First-principles data

| compound | case | functional | remark | Sb 3d5/2 binding energy (referenced to the vacuum level of the adsorbate-free surface, calibrated to one measured line) [eV] |
|---|---|---|---|---|
| α-cristobalite SiO2 (101) with silanol number αOH = 4.9 nm⁻² (single silanols) | Sb atom (in C6H18SbSi2Zn; bonded to Zn and 2 Si) of the adsorbed product of the step O-ZnCl* + Sb(SiMe3)3 → O-Zn(Sb(SiMe3)2)* + SiMe3Cl (earlier: ZnCl2 binds at O-H and loses Cl as HCl), coverage 0.61 per nm² | HSE06 ΔSCF on r2SCAN+rVV10 geometries | its lab check passed, but had no case like this; its calibration, in a metal, may not carry over; the product may have lower forms | 533.20 |